wurtzite aluminium nitride (space group P63mc, no. 186), Ga_{Al}-N_{i}, charge +2, spin 1/2, about C1 symmetry, nucleus: N with 1 N at 1.18 Å and 1 Al at 1.94 Å, part of the defect and with the most spin by r²SCAN on HSE06 geometries (remark: in a test radical the isotropic part was over 25% off the all-electron value) => isotropic ¹⁴N hfcc 31.5 MHz, dipolar hyperfine coupling T of ¹⁴N (A∥ = A_iso + 2T) 32.4 MHz